crystal & symmetry & system & theory & remark & result \\
\hline
TaRuRh$_2$ & No. 123 & - & HSE12s & - & density of electronic states g(E) within roughly 0.4 eV on either side of the Fermi level 0.473 states/eV per atom \\
SnZnGe$_2$O$_6$ & No. 146 & neutral F$_\text{i}$, 40-atom cell, from the pure elements & LAK & doubtful: it includes the strain energy of another functional's geometry & formation enthalpy -1.98 eV \\
Tl$_3$TaS$_3$Se & No. 160 & neutral V$_\text{S}$, 32-atom cell, from the pure elements & DFT (LDA) & doubtful: it includes the strain energy of another functional's geometry & formation enthalpy 4.47 eV \\
In$_4$As$_3$Sb & No. 121 & neutral As$_\text{Sb}$, 32-atom cell & PBE0 & - & calculated max. energy gap near E$_F$ 0.483 eV; calculated electronic gap between occupied and empty levels 0.483 eV \\
L12 Fe$_3$Ga & - & Pd$_\text{Fe}$, 1 in 24 & DFT (PBEsol) & - & density of electronic states g(E) within roughly 0.4 eV on either side of the Fermi level 0.693 states/eV per atom; spin polarization ratio near the Fermi energy -23.58 %; total spin magnetic moment of the cell 53.16 Bohr magnetons; largest atomic spin magnetic moment 2.421 Bohr magnetons \\
rhombohedral potassium niobate & - & Mg$_\text{Nb}$, 25% Mg & MS2 & - & total spin magnetic moment of the cell 3 Bohr magnetons; largest atomic spin magnetic moment 0.690 Bohr magnetons \\
Ca5Ag2Al & Fmmm & - & DFT (r2SCAN) & - & density of electronic states g(E) within roughly 0.4 eV on either side of the Fermi level 0.626 states/eV per atom \\
Pt$_2$B & No. 70 & (010)-oriented surface, 6.4 Å film & r2SCAN+SOC & doubtful: it includes the strain energy of another functional's geometry & surface energy 1.59 J/m² \\
MgRuGa$_2$ & No. 14 & (010)-oriented surface, 11.1 Å film & BEEF-vdW & - & vacuum work function 4.69 eV \\
InAlAs$_2$ & No. 156 & (11$\bar{2}$0)-oriented surface, 16.6 Å film & rVV10 & - & E$_{vac}$ − E$_{CBM}$ 4.21 eV \\
Ni$_3$Zn & No. 139 & neutral V$_\text{Ni}$ (site 3 of 3), 32-atom cell, Ni-rich & SevenNet-l3i5 (machine-learned potential) & - & formation enthalpy 0.94 eV \\
SrPtAl$_2$Si & No. 107 & (100)-oriented surface, 6.3 Å film & DFT (r2SCAN) & doubtful & density of electronic states g(E) within roughly 0.2 eV on either side of the Fermi level 0.470 states/eV per atom \\
YbNiC$_2$ & No. 38 & (010)-oriented surface, 4.5 Å film & DFT (r2SCAN) & 4f levels left out & E$_{vac}$ − E$_{VBM}$ 4.32 eV \\
Au$_4$Ag$_3$In$_2$ & No. 12 & - & PET-MAD-S 1.6 (machine-learned potential) & - & atomic volume 18.5 A^3/atom \\
AuAsTe & Cm & (010) surface, 6.0 Å film & hybrid DFT (HSE06) & - & calculated smallest direct gap 0.566 eV \\
La2Zr2O7 & Fd-3m & Mn substituting for Zr, 1 in 8 & DD-RSH-CAM & - & calculated max. energy gap near E$_F$ 4.510 eV; calculated electronic gap between occupied and empty levels 4.510 eV; total spin magnetic moment of the cell 3 Bohr magnetons; largest atomic spin magnetic moment 3.388 Bohr magnetons \\
Ba$_2$CuZnO$_4$ & No. 123 & Al$_\text{Cu}$, 1 in 4 & DFT (r2SCAN) & - & a 3.921 Å; c lattice constant 9.087 Å; average distance from the impurity site to the 4 nearest atoms 1.866 Å; relative change in volume per atom -0.115 % \\
Zr4RuRh & P4/mmm & (110) surface, 4.6 Å film & r2SCAN+rVV10 & - & density of electronic states g(E) within roughly 0.2 eV on either side of the Fermi level 1.162 states/eV per atom \\
InAl$_2$BP$_4$ & No. 38 & Ge$_\text{B}$, 1 in 4 & hybrid DFT (HSE06) & doubtful: it includes the strain energy of another functional's geometry & ΔE$_{sub}$ -0.70 eV \\
PrCd2 & - & (10-10) film, about 9 Å thick, with Li for the outermost Cd & PBEsol+U+SOC & - & magnetic moment per atom 0.84 μ_B/atom \\
CaCu$_2$O$_3$ & No. 59 & Rh$_\text{Cu}$, 12.5% Rh & DFT (r2SCAN) & - & a 4.042 Å; lattice parameter b 10.29 Å; c lattice constant 3.589 Å; average distance from the impurity site to the 4 nearest atoms 2.011 Å; relative change in volume per atom 2.331 % \\
BiSbSeTe$_2$ & No. 166 & nanosheet, 1 layer & HISS+SOC & - & calculated electronic band gap 0.65 eV \\
WPt12Al3 & P4/mmm & Hg substituting for Al (site 1 of 2), 1 in 6 & SevenNet-0 (machine-learned potential) & - & ΔE$_{sub}$ 3.22 eV \\
Hf$_2$IrRhCo$_2$Ga$_2$ & No. 115 & - & DFT (PBEsol) & - & mass density 13.18 g/cm^3; ⟨d$_{NN}$⟩ 2.646 Å; average distance between Rh and its 8 nearest neighbours 2.644 Å; average distance between Ir and its 8 nearest neighbours 2.655 Å \\